Simulation summary

Calculations on orthorhombic Au3 Bi2 Pb1 Pt2 Sc5 Sn2 in Imm2 (temperature: 300, bands: hse06, carriers: holes, doping: 19) with phonons at Γ and the response to a field (r2SCAN) yield a total (electronic + ionic) dielectric constant passed to AMSET of 24.9 and an effective polar phonon energy of 21 meV.
Calculations on tetragonal In1 Nb1 Ru2 in P4/mmm with r2SCAN+rVV10 yield a formation energy of -0.33 eV/atom.